| formula | system | theory | remark | result |
|---|---|---|---|---|
| the gas-phase ligand exchange Pt(CH2CHCH2)2 + AlCl3 → Pt(CH2CHCH2)Cl + Al(CH2CHCH2)Cl2 | - | transition-state theory with Eckart tunneling on PBE0-D3(BJ)//ωB97X-D3(BJ) | not checked against measurements; in ωB97M-V at 300 °C it's limited by the products' separation, so only an upper bound; overstated, as the saddle lies below the reactants | decadic logarithm of the reaction rate constant in cm³ per molecule per second at 100 °C in the high-pressure limit -23.1; decadic logarithm of the reaction rate constant in cm³ per molecule per second at 200 °C in the high-pressure limit -19.8; decadic logarithm of the reaction rate constant in cm³ per molecule per second at 300 °C in the high-pressure limit -17.7; decadic logarithm of the reaction rate constant in cm³ per molecule per second at 400 °C in the high-pressure limit -16.2 |
| bare ruthenium(0001) | reaction RuO4 → RuO3* + O* at a full inhibitor layer of iodoethane (bound by EtI → C2H4* + I* + ½ H2; 2.5 per nm²), A = 1.57 nm², P = 10 Pa | transition-state theory on optB88-vdW//r2SCAN+rVV10 | not checked against measurements; from a constrained structure, not a true saddle; its electronic state is in doubt; the inhibitors move aside, over an unknown barrier; with estimated vibrations | log10(r_net / s⁻¹) per site at 150 °C, competing reactions neglected 4.3; log10(r_net / s⁻¹) per site at 250 °C, competing reactions neglected 4.3; log10(r_net / s⁻¹) per site at 350 °C, competing reactions neglected 4.2 |